Calculated properties

tetragonal FeGaAs2 in No. 122 / r2SCAN / conduction-band effective mass 1.21 m_e
orthorhombic LiSrSb in No. 62 / r2SCAN / conduction-band effective mass 0.45 m_e
hexagonal NaSrP in No. 189 / r2SCAN / conduction-band effective mass 0.35 m_e
cubic BiRhS in No. 198 / r2SCAN+D4 / conduction-band effective mass 0.93 m_e
trigonal Cu3Sn4Te2I7 in No. 156 / r2SCAN / conduction-band effective mass 0.36 m_e
tetragonal PbSiO4 in No. 141 / r2SCAN / conduction-band effective mass 0.21 m_e
monoclinic CsSbO2 in No. 15 / r2SCAN+rVV10 / conduction-band effective mass 1.34 m_e
monoclinic Li2LaSiN3 in No. 12 / r2SCAN / conduction-band effective mass 0.91 m_e
trigonal CaCd2As2 in No. 164 / r2SCAN / conduction-band effective mass 0.10 m_e
CsPbBO3 in P213 / r2SCAN / conduction-band effective mass 1.35 m_e
orthorhombic LiCuHfSe3 in No. 36 / r2SCAN / conduction-band effective mass 0.64 m_e
monoclinic MgSc2Te2I4 in No. 12 / r2SCAN+rVV10 / conduction-band effective mass 0.82 m_e
cubic LiAsTe2 in No. 227 / r2SCAN / conduction-band effective mass 0.22 m_e
elpasolite K2NaAlH6 / r2SCAN / conduction-band effective mass 0.41 m_e
hexagonal CaSb2O6 in No. 193 / r2SCAN / conduction-band effective mass 0.44 m_e
hexagonal KZnP in No. 194 / r2SCAN / conduction-band effective mass 0.19 m_e
tetragonal SrMgSnS4 in No. 82 / r2SCAN / conduction-band effective mass 0.59 m_e
LiTaN2 in R-3m / r2SCAN / conduction-band effective mass 0.57 m_e
orthorhombic InAsO4 in No. 63 / PBE / conduction-band effective mass 0.30 m_e
cubic Sr3BiBr3 in No. 221 / r2SCAN+rVV10 / conduction-band effective mass 0.49 m_e
trigonal Mg3Ga4Se4S5 in No. 164 / r2SCAN+rVV10 / conduction-band effective mass 0.19 m_e
ZnSnP2 in Pmc21 / r2SCAN / conduction-band effective mass 0.19 m_e
monoclinic Ba2Cd2SbAs2 in No. 12 / r2SCAN+rVV10 / conduction-band effective mass 0.26 m_e
Cu3PS4 in Pmn21 / r2SCAN / conduction-band effective mass 0.78 m_e